Compound & System & Theory & Remark & Mean ICOHP of the intact back bonds to Y before the modification (surface O bonded to 1 H of the added atoms) [eV] & Mean ICOHP of the intact back bonds to Y after the modification (surface O bonded to 1 H of the added atoms) [eV] \\
\hline
initially bare bixbyite Y2O3(111), after adsorbing 3.1 HCl per nm² & 1.94 nm² cell & r²SCAN+rVV10 & a rebuilt layer, which a real surface needn't reach; from a provisional projection & -4.44 & -2.64 \\